Simulation summary

Within perturbation theory (r2SCAN), Sn5TeS4 [Cmc21] is found to have an ε_inf specified in the AMSET settings of 12.5.
a (010)-oriented WNb₃ surface [Cmmm, orthorhombic] was studied in DFT (r2SCAN), where its work function φ equals 4.60 eV.
BiAsO3 [Pc] was studied in r2SCAN+D4, where its frequency of the lowest Γ-point optical mode equals 25 cm⁻¹, its highest phonon frequency at Γ with the non-analytical term correction equals 751 cm⁻¹ and its lowest principal value of static εr equals 10.32.
Within DFT (r2SCAN), MgBa₂P₂ [Pnma, orthorhombic] is found to have a volume of 31.2 A^3/atom.
Within G₀W₀@r2SCAN, ordered CdSe₀.₂₅S₀.₇₅ [I4̄2m, tetragonal] is found to have a G0W0 electron lifetime at 15 eV above the CBM of 0.68 fs.
Within hybrid DFT (HSE06), GeSiB₃₁As₃₁ [R3m, rhombohedral] is found to have a D_calc of 5.19 g cm⁻³ and a formation energy with respect to competing phases of 45 meV/atom.
Within DFT (r2SCAN), a (110)-oriented CaO₂ surface [Immm, orthorhombic] is found to have a VBM depth below vacuum of 4.73 eV.
Within Boltzmann equation in PET-MAD, on a structure that the potential relaxed and DFT didn't, with Hg's mass set to 24.3, Mg11HgAs8 [C2] (temperature: 300, mass of: Hg, mass: 24.3) is found to have a direction-averaged lattice thermal conductivity κ_lat at room temperature from the phonon BTE with a machine learning potential and one element's atomic mass altered of 2.50 W m-1 K-1, a largest principal value of the MLIP-BTE lattice thermal conductivity tensor at room temperature after mass substitution on one element of 2.61 W m-1 K-1, a lattice thermal conductivity along the least conductive direction at room temperature (BTE, machine-learned potential, atomic mass of one element changed) of 2.34 W m-1 K-1, a lattice thermal conductivity anisotropy ratio κ_max/κ_min at room temperature (BTE, machine-learned potential, one element's mass changed) of 1.12, an isotopically pure κ_lat at room temperature (orientational average, phonon BTE, machine-learned force field, mass substitution on one element) of 2.50 W m-1 K-1 and an average fractional linewidth Γ/ω at room temperature from the ML-potential phonon BTE with a fictitious mass for one atomic species of 2.39 %.
The (10-11) surface of AsPO4 [R3] was studied in r2SCAN+rVV10 (remark: perhaps lowered by a distortion), where its surface energy per unit area equals 0.69 J/m².
Ti₂Bi₂O₇ [P2₁, monoclinic] (temperature: 300) was studied in PET-MAD, anharmonic (SCPH), on a structure that the potential relaxed and DFT didn't, where its degree of anharmonicity σ at room temperature from SCPH with a machine-learning interatomic potential, neglecting zero-point vibrations equals 0.27.
Within DFT (r2SCAN), Zn₂CuNi₂Lu [Cmmm, orthorhombic] is found to have an electrical resistivity of a square nanowire 8 nm wide at room temperature (r2SCAN) of 13.7 μΩ cm.
Within DFT (r2SCAN), a (001)-oriented BiBO₃ surface [Cc, monoclinic] is found to have a surface energy per unit area of 0.67 J/m².
Within r2SCAN+rVV10, NaPO₂F₂ [C2/c, monoclinic] is found to have a net spin moment of 0.00 μ_B/atom.
Within DFT (r2SCAN), Pd₃LiH₄ [Cccm, orthorhombic] is found to have a formation enthalpy of -0.23 eV/atom.
Within r2SCAN+rVV10, SnNb2Te4 [P21/c] is found to have a net spin moment of 0.00 μ_B/atom.
SnIn₃Ni₄Zr₄Li₃ [R3m, rhombohedral] (temperature: 300, bands: hse06, carriers: electrons, doping: 19) was studied in r2SCAN's bands fitted to HSE06's (with spin-orbit coupling), where its band gap used in the calculation (HSE06 with spin-orbit coupling) equals 0.74 eV.